First-principles data

- iridium tetrafluoride (IrF<sub>4</sub>) in Fdd2, (010)-oriented surface, 14.3 Å thin film: DFT-HSE06 ionization potential 7.5 eV
- SrCuInSe<sub>3</sub> in P2<sub>1</sub>/m, (010)-oriented surface, 8.1 Å thin film: HISS+SOC ionization potential 6.0 eV
- BaTiO3 in C2/c, (001) surface, 8.9 Å film: TM ionization potential 5.5 eV
- ScZrTaO<sub>6</sub> in P4<sub>2</sub>nm, (100)-oriented surface, 9.6 Å thin film: WC ionization potential 7.4 eV
- YScCSe in P6<sub>3</sub>mc, (11-20)-oriented surface, 9.0 Å thin film: DFT-PBEsol ionization potential 3.9 eV
- InSbSSe<sub>2</sub> in P3m1, 2D form, 2L: HLE17 (remark: doubtful) ionization potential 6.3 eV
- InAl<sub>4</sub>As<sub>4</sub>Sb in R3m, (11-20)-oriented surface, 6.2 Å thin film: DFT-HSE06 ionization potential 5.5 eV
- Rb<sub>2</sub>NaCrF<sub>6</sub> in Fm-3m, (110)-oriented surface, 5.9 Å thin film: DFT-PBEsol ionization potential 4.2 eV
- Cu2O in Cmcm, (110) surface, 13.1 Å film: DFT (LDA) ionization potential 5.8 eV [observed: Cu2O (Pn-3m): ionisation energy = 5.4 eV]
- ScSb5Se6Te3, sheet: DFT-HSE06 (remark: doubtful) ionization potential 5.1 eV
- Al4PAs2Sb in I-42m, (100) surface, 5.7 Å film: SG4 ionization potential 5.2 eV
- Cs<sub>5</sub>AgBr<sub>4</sub> in I4/mmm, (110)-oriented surface, 14.5 Å thin film: DFT-r2SCAN ionization potential 3.6 eV
- Al<sub>2</sub>MoO<sub>6</sub> in P4<sub>2</sub>/mnm, (001)-oriented surface, 4.3 Å thin film: DFT-PBEsol ionization potential 5.8 eV
- BaMgS<sub>2</sub>, slab model of the (001) surface, around 9 Å in thickness, indices relative to the ordered structure's axes, outermost Ba exchanged for Ca: HISS ionization potential 6.0 eV
- Sb₂OSSe in C2/m, 2D form, N = 2 layers: r2SCAN+D3(BJ)-ATM ionization potential 5.3 eV
- Cs<sub>2</sub>In<sub>2</sub>As<sub>2</sub>O in C2/m, (010)-oriented surface, 10.8 Å thin film: HSE12 ionization potential 4.2 eV